Simulation summary

[r2SCAN+SOC] Mg3Pd2AuGa3 (No. 189), neutral magnesium on the palladium site, 27 atoms per supercell, pure elements as reference (remark: doubtful: it includes the strain energy of another functional's geometry): defect formation energy = 1.63 eV
[PBEsol+SOC] MnCo5 (No. 123) (remark: doubtful): net moment = 1.01 μB/atom
[r2SCAN0] LiAgCl2 (P-4m2), S substituting for Cl, 1 in 16: calculated gap between filled and empty levels = 2.721 eV, net spin moment of the cell = 1 μB, largest spin moment on one atom = 0.506 μB
[DFT (r2SCAN)] Zr2InGa2 (No. 127), neutral indium on the gallium site, supercell of 30 atoms: density of states within about 0.4 eV of the Fermi level = 0.441 states/eV per atom
[DFT (r2SCAN)] In6P5As (No. 6), neutral arsenic on the phosphorus site (site 3 of 5), 24 atoms per supercell, pure elements as reference: defect formation energy = 0.00 eV
[vdW-DF2] Bi3Se4 (No. 166): density of states within about 0.4 eV of the Fermi level = 0.390 states/eV per atom
[DFT-PBEsol] SnGeTe3 (Ima2), Bi substituting for Sn, 1 in 6: density of states within about 0.4 eV of the Fermi level = 0.384 states/eV per atom
[hybrid DFT (HSE06)] Sr2MnSi2O7 melilite, neutral strontium on the manganese site, supercell of 48 atoms: mean outward shift of the defect site's first shell of neighbours = 0.268 Å, largest shift of a host atom = 0.304 Å
[DFT (r2SCAN)] Mo5Al3 (No. 140): density of states within about 0.4 eV of the Fermi level = 0.569 states/eV per atom
[hybrid DFT (HSE06)] Ga2B5N6As (Cm), Cd substituting for Ga (3-fold site), 1 in 6 (remark: doubtful): substitution energy = 2.89 eV
[DFT-PBEsol] Al2AsSb (No. 8), neutral missing aluminum atom (next to 1 Al, 2 As and 4 Sb), supercell of 32 atoms: density of states within about 0.4 eV of the Fermi level = 0.349 states/eV per atom
[SevenNet-0 (machine-learned potential)] GaAl4P4As (No. 8), neutral gallium self-interstitial, 30 atoms per supercell, pure elements as reference: defect formation energy = 1.88 eV